Computed values

At the DFT-r2SCAN level, MnPd₄In₃ (P4/mmm) shows a manganese electric field gradient (Vzz) of -0.12 ×10²¹ V/m², an EFG asymmetry parameter η at the Mn site of 0.00, a magnitude of CQ(Mn) of 0.940 MHz, a highest ν_NQR(Mn) of 0.282 MHz, a palladium electric field gradient (Vzz) of -0.68 ×10²¹ V/m² and an EFG asymmetry parameter η at the Pd site of 0.69.

At the DFT-r2SCAN level, RaBiO₃ (C2/m) shows a cell volume per atom of 17.1 A^3/atom.